Calculated properties

r2SCAN gives tetragonal FK2NbO3 [I4mm] a cell volume per atom of 15.3 Å^3/atom.

r2SCAN gives orthorhombic CdPb4S5 [Immm] a formation energy per atom of -0.69 eV per atom.

MS0 predicts that rhombohedral LuNaPoTe [R3m] (SL with (m, n) = (1, 1)) has a conduction-band effective mass of 0.43 mₑ.

B3LYP gives tetragonal BiIn2P [I-42d] a cell volume per atom of 33.0 Å^3/atom.

PBEsol predicts that AlB2-type ScB2 [P6/mmm] has a ρ_0 × λ (∥ c) of 10.95 10⁻¹⁶ Ω m².

PET-MAD-S 1.6 (machine-learned potential) predicts that cubic IrZn6 [Fm-3m] has a bulk elastic modulus of 119 GPa.

PBEsol predicts that tetragonal CaNO2Ta [P4mm] (remark: doubtful: two programs disagree under PBEsol) has a calculated bandgap energy of 1.50 eV. In experiments on CaNO2Ta (perovskite, Pnma), the band gap is 2.4 eV.

r2SCAN gives hexagonal CuHfP [P-6m2] (remark: without LO-TO splitting) a highest-frequency Γ mode without LO–TO splitting of 412 1/cm.

SOGGA11 gives monoclinic AlO4V [C2/m] a cell volume per atom of 11.5 Å^3/atom.

HSE06 predicts that cubic GePtZr [F-43m] has a calculated smallest direct gap of 2.471 eV.

GLLB-SC predicts that trigonal Cd2MgS2Te [P3m1] ((0001)-plane biaxial strain: +4.5%, cell clamped out of plane) has a calculated smallest direct gap of 1.147 eV.

LDA predicts that tetragonal AsBe2PSr [I4mm] has a directionally averaged hole effective mass (harmonic mean) of 0.155 mₑ.